DFT results

- Cs₃AgO (P6₃/mmc): PBEsol (remark: doubtful) hole effective mass mh* harmonically averaged over directions 1.108 mₑ